Computed values

CuIr₈(110) surface (space group I4/mmm), 5.7 Å film by HSE06 -> density of states N(E) averaged over approximately EF ± 0.2 eV 0.585 states/eV per atom